Simulation summary

crystal	system	functional	remark	result
clean Si(001)-(2×1) surface	band of the Si-H stretch of SiH bonded to three Si (one mode per cell) at the reacting site after the step GeH4(g) → GeH3* + H* (at neighbouring atoms of two dimers in one row (bare Si and bare Ge)), 2.4 nm² cell	rev-vdW-DF2	not checked against measurements; the product may have lower forms	integrated IR absorption intensity per cell, polarised along the surface normal 12 km/mol
low-cristobalite SiO2(101) (NH2 coverage: 4.9 nm⁻²)	band of the scissor of NH2 bonded to Si (one mode per cell) at the reacting site before the step N-H* + SiMe3(NMe2) → N-SiMe3* + HNMe2, 1.6 nm² cell	r2SCAN+rVV10	not checked against measurements; one of several forms of this termination	integrated IR absorption intensity per cell, polarised along the surface normal 35 km/mol
bare monoclinic HfO2(-111)	band of the Mo-Cl stretch of Cl bonded to Mo (one mode per cell) at the reacting site after the step MoO2Cl2 → MoO2Cl* + Cl*, 1.3 nm² cell	DFT (PBEsol)	not checked against measurements; the product may have lower forms; rough, from few k-points	IR intensity per cell summed over both in-plane directions 4.4 km/mol
(0001) surface of β-Si3N4 bearing 6.0 NH2 and 6.0 NH per square nanometer	band of the wag of NH2 bonded to Hf and Si (the higher in wavenumber of 2 such; one mode per cell) at the reacting site after the step N-H* + Hf(OMe)4 → N-Hf(OMe)3* + MeOH, 1.5 nm² cell	r2SCAN+rVV10	not checked against measurements; the product may have lower forms	integrated IR absorption intensity per cell, polarised along the surface normal 46 km/mol
one-third dissociated H2S monolayer on zinc-blende ZnS(110) (one molecule per surface Zn, fragments SH and H)	band of the S-H stretch of SH2 bonded to Zn (the 5th highest in wavenumber of 6 such; one mode per cell), 1.2 nm² cell	DFT (PBEsol)	not checked against measurements; rough, from few k-points	IR intensity per cell summed over both in-plane directions 1800 km/mol
bare Ru(0001) surface	band of the in-plane vibration of H bonded to three Ru (the higher in wavenumber of 2 such; one mode per cell) at the reacting site after the step NH3 → NH2* + H* (NH3 dissociates at a bond to H), 1.0 nm² cell	DFT (PBEsol)	not checked against measurements; the product may have lower forms	integrated IR absorption intensity per cell, polarised along the surface normal 0.3 km/mol
AlN(0001) with H2O on one quarter of the topmost Al atoms and OH on all the others	band of the O-H stretch of hydrogen-bonded OH2 bonded to Al (the 6th highest in wavenumber of 6 such; one mode per cell), 1.0 nm² cell	r2SCAN+rVV10	not checked against measurements; the slab has an unscreened polarization field; noisy force constants	integrated IR absorption intensity per cell, polarised along the surface normal 2.2 km/mol
clean GaN(0001)-2×2 with Ga adatoms	band of the wag of H bonded to two Ga (mixed with the bend of GaH bonded to three N; one mode per cell) at the reacting site after the step H2(g) → H* + H* (at an adatom and the nearest rest atom (bare Ga and bare Ga)), 1.0 nm² cell	DFT (PBEsol)	not checked against measurements; the product may have lower forms; less sure, as it couples to atoms that were held	integrated IR absorption intensity per cell, polarised along the surface normal 0.0 km/mol
otherwise H-covered Ge(001)-2×1, with its top layer of Si	band of the twist of SiH2 bonded to two Ge (one mode per cell) at the reacting site before the step Cl* + H* → HCl(g) (with both atoms from the first of two neighbouring top atoms that aren't dimerised (SiH-Cl and SiH-H); each site atom also has an outer H), 2.6 nm² cell	DFT (PBEsol)	not checked against measurements; rough, from few k-points	IR intensity per cell summed over both in-plane directions 40 km/mol
hydroxylated cubic bixbyite In2O3(111) at a bridging OH coverage of 3.4 per nm²	band of the symmetric Si-C stretch of CH3 bonded to Si (one mode per cell) at the reacting site after the step O-H* + SiMe3(NMe2) → O-SiMe3* + HNMe2, 1.8 nm² cell	rev-vdW-DF2	not checked against measurements; the product may have lower forms	integrated IR absorption intensity per cell, polarised along the surface normal 0.0 km/mol
clean Si0.75Ge0.25(001)-2×1	band of the antisymmetric Si-H stretch of SiH3 bonded to Si (one mode per cell) at the reacting site after the step SiH4(g) → SiH3* + H* (at the two atoms of one dimer (bare Si and bare Si)), 2.4 nm² cell	r2SCAN+rVV10	not checked against measurements; this method's intensities are noisy on Si and Ge, and weak ones by twofold or more; the product may have lower forms	integrated IR absorption intensity per cell, polarised along the surface normal 1.0 km/mol
hydroxylated α-Al2O3(0001) surface with 15.3 bridging OH groups per nm²	band of the Hf-O stretch of O bonded to two Al and Hf (mixed with the skeletal bend at Al bonded to six O; Al-O stretch of O bonded to two Al and Hf; one mode per cell) at the reacting site after the step O-H* + HfI4 → O-HfI3* + HI, 1.4 nm² cell	DFT (PBEsol)	not checked against measurements; the product may have lower forms	integrated IR absorption intensity per cell, polarised along the surface normal 100 km/mol
bare GaAs(110)	band of the Hf-Cl stretch of Cl bonded to Hf (the lower in wavenumber of 2 such; 2 modes per cell) at the reacting site after the step HfCl4 → HfCl3* + Cl*, 1.4 nm² cell	DFT (PBEsol)	not checked against measurements; the product may have lower forms	integrated IR absorption intensity per cell, polarised along the surface normal 0.4 km/mol